AlAu (No. 11), random substitution of aluminum by gold, Al-site fraction 12%, overall site fraction 6.0/100 by PBEsol (remark: the perfect host distorts too; a cell changed shape, which a film might not allow) → d_min(Al–Al) 2.82 Å, smallest separation between any aluminum atom and its nearest gold neighbour 2.50 Å, d_min(Au–Au) 2.69 Å
titanium mononitride (No. 225), random substitution of titanium by aluminum, Ti-site fraction 24%, overall site fraction 12.0/100 by PBEsol → d_min(Al–Al) 2.86 Å, smallest separation between any aluminum atom and its nearest titanium neighbour 2.92 Å, smallest separation between any aluminum atom and its nearest nitrogen neighbour 1.99 Å, d_min(Ti–Ti) 2.86 Å, smallest separation between any titanium atom and its nearest nitrogen neighbour 2.02 Å, d_min(N–N) 2.76 Å
HfN (Fm-3m), randomly placed Al atoms on Hf sites, 5.8 per 100 lattice sites, or 12% of the Hf sites by PBEsol → d_min(Al–Al) 2.99 Å, smallest separation between any aluminum atom and its nearest hafnium neighbour 3.07 Å, smallest separation between any aluminum atom and its nearest nitrogen neighbour 2.03 Å, d_min(Hf–Hf) 3.10 Å, smallest separation between any hafnium atom and its nearest nitrogen neighbour 2.20 Å, d_min(N–N) 2.83 Å
TaC (Fm-3m), randomly placed Al atoms on Ta sites, 5.8 per 100 lattice sites, or 12% of the Ta sites by PBEsol → d_min(Al–Al) 2.96 Å, smallest separation between any aluminum atom and its nearest tantalum neighbour 3.03 Å, smallest separation between any aluminum atom and its nearest carbon neighbour 2.11 Å, d_min(Ta–Ta) 3.07 Å, smallest separation between any tantalum atom and its nearest carbon neighbour 2.16 Å, d_min(C–C) 3.01 Å
AlIr (No. 221), vacancies created by randomly removing Al atoms, Al-site fraction 12%, overall site fraction 6.1/100 by PBEsol → d_min(Al–Al) 2.79 Å, smallest separation between any aluminum atom and its nearest iridium neighbour 2.46 Å, d_min(Ir–Ir) 2.48 Å
NiAl (Pm-3m), antisite disorder, long-range order parameter 0.91, where 1 is ordered and 0 random by PBEsol → d_min(Al–Al) 2.54 Å, smallest separation between any aluminum atom and its nearest nickel neighbour 2.34 Å, d_min(Ni–Ni) 2.45 Å
amorphous phase of Co65Al35, melt-quenched, begun with parallel moments by PBEsol (remark: one sample is partly crystalline; a learned potential made the glass) → minimum Al–Al nearest-neighbour separation 2.48 Å, min. Al-to-Co NN distance 2.26 Å, minimum Co–Co nearest-neighbour separation 2.16 Å